Compound, Case, Method, Remark, "Impurity segregation energy at its preferred segregation site, relative to its preferred site in bulk rhodium (negative if bound) [eV]"
N at the Σ5 (310)[001] symmetric tilt grain boundary in fcc Rh, 1.09 solutes per nm² of boundary, RPBE, the same calculation in r2SCAN missed its lab check, -1.18